DFT results

DFT-HSE06 predicts that barium metatantalate (P-31m) has a C$_{44}$ of 29.29 GPa, a VRH Poisson's ratio of 0.319, a polycrystalline longitudinal elastic wave velocity v$_{l}$ of 4.634 km s⁻¹, a shear sound speed (polycrystalline) of 2.388 km s⁻¹ and an elastic-constant Debye temperature T$_{D}$ of 318.2 K.

EAM (force field) gives Co3 Fe2 Ni2 (R3m) a C$_{44}$ of 48.16 GPa, a VRH Poisson's ratio of 0.343, a polycrystalline longitudinal elastic wave velocity v$_{l}$ of 5.190 km s⁻¹, a shear sound speed (polycrystalline) of 2.537 km s⁻¹ and an elastic-constant Debye temperature T$_{D}$ of 379.6 K.

Stillinger-Weber (force field) predicts that Zn4CdS4Se (I-4) has a C$_{44}$ of 37.59 GPa, a largest normal-mode wavenumber at the simulation cell's Brillouin-zone center of 451.3 cm^-1, a ΔE$_{mix}$ vs. I-4 Cd$_{5}$S$_{4}$Se and I-4 Zn$_{5}$S$_{4}$Se of 9.740 meV per atom, a VRH Poisson's ratio of 0.313, a polycrystalline longitudinal elastic wave velocity v$_{l}$ of 5.146 km s⁻¹ and a shear sound speed (polycrystalline) of 2.685 km s⁻¹.

DFT-PBEsol gives O6 Pb1 Ra2 Te1 (Fm-3m) a C$_{44}$ of 33.52 GPa, a VRH Poisson's ratio of 0.313, a polycrystalline longitudinal elastic wave velocity v$_{l}$ of 4.360 km s⁻¹, a shear sound speed (polycrystalline) of 2.274 km s⁻¹ and an elastic-constant Debye temperature T$_{D}$ of 297.4 K.

MACE-MPA-0 (machine-learned potential) predicts that Co1 Ir1 Ni2 Sc4 (R-3m) has a C$_{44}$ of 53.90 GPa, a VRH Poisson's ratio of 0.322, a polycrystalline longitudinal elastic wave velocity v$_{l}$ of 5.242 km s⁻¹, a shear sound speed (polycrystalline) of 2.684 km s⁻¹ and an elastic-constant Debye temperature T$_{D}$ of 355.0 K.

PET-OMat-S+D3(BJ) (machine-learned potential) predicts that silver aluminium diselenide (P-4m2) has a C$_{44}$ of 19.27 GPa, a VRH Poisson's ratio of 0.375, a polycrystalline longitudinal elastic wave velocity v$_{l}$ of 4.023 km s⁻¹, a shear sound speed (polycrystalline) of 1.799 km s⁻¹ and an elastic-constant Debye temperature T$_{D}$ of 208.9 K.

rev-vdW-DF2 gives GeSbSe3 (R-3) a C$_{44}$ of 12.42 GPa, a largest normal-mode wavenumber at the simulation cell's Brillouin-zone center of 303.6 cm^-1 and a VRH Poisson's ratio of 0.271.

DFT-PBEsol predicts that MgIn2Po4 (I-42m) has a C$_{44}$ of 15.22 GPa, a VRH Poisson's ratio of 0.316, a polycrystalline longitudinal elastic wave velocity v$_{l}$ of 2.467 km s⁻¹, a shear sound speed (polycrystalline) of 1.280 km s⁻¹ and an elastic-constant Debye temperature T$_{D}$ of 128.0 K.

DFT-r2SCAN gives Al1 In1 Se2 (R3m) a C$_{44}$ of 23.71 GPa, a VRH Poisson's ratio of 0.256, a polycrystalline longitudinal elastic wave velocity v$_{l}$ of 4.027 km s⁻¹, a shear sound speed (polycrystalline) of 2.307 km s⁻¹ and an elastic-constant Debye temperature T$_{D}$ of 267.0 K.

PET-OMat-S (machine-learned potential) gives Ca4S3 (R-3m) a C$_{44}$ of 24.99 GPa, a VRH Poisson's ratio of 0.226, a polycrystalline longitudinal elastic wave velocity v$_{l}$ of 5.794 km s⁻¹, a shear sound speed (polycrystalline) of 3.447 km s⁻¹ and an elastic-constant Debye temperature T$_{D}$ of 382.4 K.

DFT-HSE06 gives Bi2 Ca2 Cs1 K1 (P4mm) a C$_{44}$ of 4.51 GPa, a VRH Poisson's ratio of 0.293, a polycrystalline longitudinal elastic wave velocity v$_{l}$ of 2.550 km s⁻¹, a shear sound speed (polycrystalline) of 1.380 km s⁻¹ and an elastic-constant Debye temperature T$_{D}$ of 130.2 K.

DFT-PBEsol predicts that AgCuIn2Te4 (I-42m) has a C$_{44}$ of 23.75 GPa, a largest normal-mode wavenumber at the simulation cell's Brillouin-zone center of 175.9 cm^-1, a VRH Poisson's ratio of 0.340, a polycrystalline longitudinal elastic wave velocity v$_{l}$ of 3.412 km s⁻¹, a shear sound speed (polycrystalline) of 1.678 km s⁻¹ and an elastic-constant Debye temperature T$_{D}$ of 178.1 K.